{"compound": "methylated amorphous SiO2 as a model for SiOCH, with 2.8 Si–CH3 nm⁻² and 1.4 OH nm⁻²", "system": "reaction O-H* + Ru(PhEt)(Et-chd) → O-Ru(PhEt)(Et-chd·H)* (Ru(PhEt)(Et-chd) = (1-ethyl-1,4-cyclohexadiene)(ethylbenzene)ruthenium) at a full inhibitor layer of bis(dimethylamino)dimethylsilane (bound by SiMe2(NMe2)2 + H* → SiC4H12N* + C2H7N; 0.7 per nm²), at a gas pressure of 10 Pa, in a 1.45 nm² simulation cell", "method": "transition-state theory on rev-vdW-DF2//r2SCAN+rVV10", "remark": "not checked against measurements; one patch of a glass that a learned potential made; the slab may have a lower form; with estimated vibrations", "kB T² d ln k/dT for the reaction from the adsorbed state at 250 °C [eV]": 1.85, "decadic logarithm of the rate coefficient in s⁻¹ for reaction out of the adsorbed state at 250 °C": -5.2, "log10 of the reverse rate constant in s⁻¹ at 250 °C": 2.8, "log10 of the site-normalized forward reaction rate in s⁻¹ at 250 °C, treating the reaction as irreversible": -15.0}
{"compound": "beta-Si3N4 (0001) with 6.0 OH and 6.0 NH groups per nm²", "system": "reaction O-H* + Ru(EtCp)(dmpd) → O-Ru(EtCp)* + Hdmpd (Ru(EtCp)(dmpd) = (2,4-dimethylpentadienyl)(ethylcyclopentadienyl)ruthenium), at a gas pressure of 10 Pa, in a 1.50 nm² simulation cell", "method": "transition-state theory on r2SCAN+rVV10", "remark": "this method missed its lab check on sticking probabilities; the slab has a lower form", "kB T² d ln k/dT for the reaction from the adsorbed state at 250 °C [eV]": 1.08, "lg(A/s⁻¹) for the forward reaction of the adsorbed reactant, T = 250 °C": 12.6, "decadic logarithm of the rate coefficient in s⁻¹ for reaction out of the adsorbed state at 250 °C": 2.2, "log10 of the reverse rate constant in s⁻¹ at 250 °C": 8.9, "log10 of the reaction probability at 250 °C": -10.4}
{"compound": "bare Ru(0001)", "system": "reaction [C4H10O3P]H* + Hf(NMe2)4 → [C4H10O3P]Hf(NMe2)3* + HNMe2 (Hf(NMe2)4 = tetrakis(dimethylamido)hafnium) at a full inhibitor layer of butylphosphonic acid (bound by BuPO3H2 → PC4H10O3* + ½ H2; 5.7 per nm²), less one molecule per cell,, 1.57 nm² cell, gas at 10 Pa", "method": "transition-state theory on optB88-vdW//r2SCAN+rVV10", "remark": "not checked against measurements; a lower path may exist; an inhibitor lifts off the surface, over an unknown barrier; from a constrained structure, not a true saddle; the reference layer relaxed to a lower form; with estimated vibrations", "kB T² d ln k/dT for the reaction from the adsorbed state at 250 °C [eV]": 0.74, "decadic logarithm of the rate coefficient in s⁻¹ for reaction out of the adsorbed state at 250 °C": 1.5, "log10 of the reaction probability at 250 °C": -10.5}
{"compound": "amorphous Al2O3 surface bearing 7.2 OH groups per nm²", "system": "reaction Mo(CO)6 → Mo(CO)5* + CO at a full inhibitor layer of (dimethylamino)dimethyl(octyl)silane (bound by SiMe2(nOct)(NMe2) + H* → SiC10H23* + C2H7N; 2.7 per nm²), at a gas pressure of 10 Pa, in a 1.11 nm² simulation cell", "method": "transition-state theory on optB88-vdW//r2SCAN+rVV10", "remark": "not checked against measurements; from a constrained structure, not a true saddle; one patch of a glass that a learned potential made; the slab has a lower form; with estimated vibrations", "kB T² d ln k/dT for the reaction from the adsorbed state at 250 °C [eV]": 6.68, "decadic logarithm of the rate coefficient in s⁻¹ for reaction out of the adsorbed state at 250 °C": -52.1, "log10 of the reaction probability at 250 °C": -59.4}
{"compound": "bare TiN(100)", "system": "reaction RuO4 → RuO3* + O* at a full inhibitor layer of trichloro(propyl)silane (bound by Si(nPr)Cl3 → SiC3H7Cl2* + Cl*; 1.7 per nm²), 1.78 nm² cell, gas at 10 Pa", "method": "transition-state theory on r2SCAN+rVV10", "remark": "not checked against measurements; its electronic state is in doubt; with estimated vibrations", "kB T² d ln k/dT for the reaction from the adsorbed state at 250 °C [eV]": 1.83, "lg(A/s⁻¹) for the forward reaction of the adsorbed reactant, T = 250 °C": 13.2, "decadic logarithm of the rate coefficient in s⁻¹ for reaction out of the adsorbed state at 250 °C": -4.4, "log10 of the site-normalized forward reaction rate in s⁻¹ at 250 °C, treating the reaction as irreversible": -4.4}
{"compound": "amorphous HfO2 surface bearing 6.7 OH groups per nm²", "system": "reaction Ru(tmm)(CO)3 → Ru(tmm)(CO)2* + CO (Ru(tmm)(CO)3 = tricarbonyl(trimethylenemethane)ruthenium) at a full inhibitor layer of (dimethylamino)trimethylsilane (bound by SiMe3(NMe2) + H* → SiC3H9* + C2H7N; 2.5 per nm²), less one molecule per cell,, at a gas pressure of 10 Pa, in a 1.19 nm² simulation cell", "method": "transition-state theory on rev-vdW-DF2//r2SCAN+rVV10", "remark": "not checked against measurements; an unconfirmed saddle; one patch of a glass that a learned potential made; the top may be a constrained point on the way into the layer; with estimated vibrations", "kB T² d ln k/dT for the reaction from the adsorbed state at 250 °C [eV]": 2.00, "decadic logarithm of the rate coefficient in s⁻¹ for reaction out of the adsorbed state at 250 °C": -6.0, "log10 of the reverse rate constant in s⁻¹ at 250 °C": 7.0, "log10 of the reaction probability at 250 °C": -18.3}
{"compound": "bare W(110) slab", "system": "reaction Mo(PhEt)2 → C16H19Mo* + H* (by C-H scission; Mo(PhEt)2 = bis(ethylbenzene)molybdenum) at a full inhibitor layer of bis(dimethylamino)dimethylsilane (bound by SiMe2(NMe2)2 → SiC4H12N* + C2H6N*; 1.3 per nm²), at a gas pressure of 10 Pa, in a 1.48 nm² simulation cell", "method": "transition-state theory on rev-vdW-DF2//r2SCAN+rVV10", "remark": "not checked against measurements; the inhibitors move aside, over an unknown barrier; with estimated vibrations", "kB T² d ln k/dT for the reaction from the adsorbed state at 250 °C [eV]": 0.99, "decadic logarithm of the rate coefficient in s⁻¹ for reaction out of the adsorbed state at 250 °C": 2.1, "log10 of the reverse rate constant in s⁻¹ at 250 °C": 1.2}